{"compound": "Nb2N", "space_group": "P-31m", "system": "Cl migration by the interstitial mechanism, at rest Cl takes a site of N and pushes that atom out, at the highest saddle for diffusion within the (001) plane, Cl next to 6 Nb and 4 N", "method": "r²SCAN", "minimum Cl-Nb distance [Å]": 2.29, "minimum Cl-N distance [Å]": 2.73, "d(Cl–nearest ideal Nb site) [Å]": 1.66, "jump length λ of the chlorine atom [Å]": 1.24}